Computed values

TiBr2 (C2/m); HSE06+D3(BJ) (remark: doubtful: the cells may be in different spin or electronic states, so their differences needn't come from the stated change); calculated maximum gap around the Fermi energy: 0.678 eV
rhombohedral CoPd₂PtSe₆ (R-3); PET-OMat-S (machine-learned potential); bulk modulus B: 50 GPa
monoclinic GdBiO₃ (Cm); r2SCAN; bulk modulus B: 61 GPa
tetragonal KRb₃Cl₈F₄ (I4/mmm); HSE06; conduction-band effective mass: 0.61 m0
orthorhombic NiSi (Pmmn), (100) slab, thickness t = 4.4 Å; PBEsol; mean density of states in a window of roughly ±0.2 eV centred on E_F: 0.332 states/eV per atom
tetragonal YB₂C₂ (I4/mcm), (101) slab, thickness t = 8.5 Å; PBEsol; work function Φ: 3.39 eV
tetragonal Sc₃Pd₂Cu (P4/mmm); r2SCAN; mean density of states in a window of roughly ±0.4 eV centred on E_F: 0.637 states/eV per atom
monoclinic Ca₂V₂O₇ (C2/m); MS1; conduction-band effective mass: 2.03 m0
tetragonal CaCu₄Zn₂ (I4/mmm); PBEsol; volume per atom: 14.4 A^3/atom
hexagonal Ti₁₂Al₃CdP₂ (P-6); PET-OMat-S (machine-learned potential); ΔE_f: -0.49 eV per atom
Cs2SnZn2Te4 (P-1), neutral Cs vacancy, 27-atom cell, from the pure elements; HSE06 (remark: doubtful: it includes the strain energy of another functional's geometry); formation enthalpy: 2.27 eV
V₃W₃Cr₂, slab model of the (010) surface, ~8 Å slab cut parallel to {110} of the tetragonal parent structure, with Ta occupying the outermost V sites; HSE06; calculated bandgap energy: 0.00 eV
Fe₂Co₃Ni₂, slab model of the (100) surface, film thickness ~8 Å, plane indexed on the ordered lattice; PBEsol; lattice constant a: 3.504 angstrom; length of lattice vector b: 5.529 angstrom; ⟨d_NN⟩: 2.384 angstrom; vertical distance between the top and bottom atoms: 6.842 angstrom
orthorhombic HfPtGe (Pnma), (001) slab, thickness t = 11.5 Å; mBEEF (remark: doubtful: it includes the strain energy of another functional's geometry); E_surf: 2.17 J/m²
orthorhombic NiV₂O₆ (Amm2), (010) slab, thickness t = 5.3 Å; r2SCAN+rVV10; E_surf: 0.58 J/m²
monoclinic RuCo₂Ni₂Al₅ (Cm), (11-20) slab, thickness t = 8.1 Å; HSE06; mean density of states in a window of roughly ±0.2 eV centred on E_F: 0.204 states/eV per atom; spin polarisation of the electronic states near the Fermi level: 4.23 %; largest single-site spin moment (m_max): 1.687 μB
orthorhombic BaSrSi (Pnma), point defect v_Sr (q = 0), 24 atoms/cell; HSEsol (remark: doubtful: the moment doesn't fit the electron count, so bands are partly filled on this k-mesh); calculated maximum gap around the Fermi energy: 0.297 eV; calculated energy gap between occupied and unoccupied states: 0.000 eV; cell spin magnetic moment: 1.5 μB; largest single-site spin moment (m_max): 0.390 μB
tetragonal NiCu₂Al (I-4m2), (100) slab, thickness t = 5.4 Å; WC (remark: doubtful); mean density of states in a window of roughly ±0.2 eV centred on E_F: 0.497 states/eV per atom
monoclinic Sr₄Mg₃Zn₂ (C2/m), (110) slab, thickness t = 8.5 Å; r2SCAN+rVV10; mean density of states in a window of roughly ±0.2 eV centred on E_F: 0.907 states/eV per atom
CoNi₂, slab model of the (0001) surface, approx. thickness: 12 Å, orientation: {111} (parent cubic basis), substitution: Pt for outermost Ni; BLYP; magnetic moment: 0.86 Bohr magnetons per atom
BaAl₂S₄, slab model of the (100) surface, around 8 Å in thickness, indices relative to the ordered structure's axes, outermost S exchanged for O; PBEsol; ionisation energy: 5.63 eV
hexagonal Hf₅Ge₃ (P6₃/mcm), point defect Sc_Hf (8-fold site), on 1 of 20 sublattice sites; PET-OMat-S (machine-learned potential); energy of substitution: -0.09 eV
Zr3TiMo2N6 (C2/m), (100) surface, 15.5 Å film; r2SCAN; ⟨d_NN⟩: 2.152 angstrom; slab thickness between the outermost nuclei: 14.22 angstrom; minimum interatomic distance: 2.114 angstrom
orthorhombic AgAlS₂ (Pna2₁), (010) slab, thickness t = 3.9 Å; PET-MAD-S 1.6 (machine-learned potential); E_surf: 0.46 J/m²
cubic Hf₄AuS₈ (F-43m), (001) slab, thickness t = 15.6 Å; r2SCAN; mean density of states in a window of roughly ±0.2 eV centred on E_F: 0.298 states/eV per atom
tetragonal LaTeSe₂O (P4/nmm), (101) slab, thickness t = 7.9 Å; PBEsol; ionisation energy: 4.15 eV
FeF₂, slab model of the (001) surface, with a thickness of about 10 Å; PBEsol (remark: not the ground state); lattice constant a: 4.938 angstrom; length of lattice vector b: 5.735 angstrom; ⟨d_NN⟩: 1.993 angstrom; vertical distance between the top and bottom atoms: 8.627 angstrom
CuAsSe₂, slab model of the (100) surface, around 8 Å in thickness, indices relative to the ordered structure's axes, outermost As exchanged for Sb; MS0; electron affinity (EA): 4.27 eV
tetragonal Ca₄MgGa₃ (P4/mmm), point defect v_Ga (q = 0) (site 2 of 3), 32 atoms/cell; r2SCAN; mean density of states in a window of roughly ±0.4 eV centred on E_F: 0.475 states/eV per atom
PtCuAl (F-43m), (110) surface, 4.1 Å film; PBEsol; calculated bandgap energy: 0.00 eV
rhombohedral Zr₂GaB (R-3m); r2SCAN; calculated bandgap energy: 0.00 eV
MgCu2Se2 (R-3m); r2SCAN; calculated E_g (direct): 0.760 eV